Simulation summary

Ta₃MnGa₂C₂ (P3m1), Zr_Ta center (site 2 of 3), site fraction 1/12 | r2SCAN meta-GGA | mean density of states in a window of roughly ±0.4 eV centred on EF: 0.303 states/eV per atom | electron spin polarization in an energy window around EF: -17.33 % | total spin moment per cell: 12.19 μB | largest atomic spin magnetic moment: 3.166 μB